Task: estimate the r2SCAN result for a Ga atom (neighbours O at 1.76, 1.88, 1.88 and 1.90 Å; nearest metal Ga at 2.97 Å) in amorphous InGaZnO4 of low density (5.53 g/cm³) (defect-free, quenched sample 5) (remark: not checked against measurements; a learned potential made the glass).
Answer: initial-state Ga 1s binding-energy shift (relative to its element's mean in the defect-free film) -0.21 eV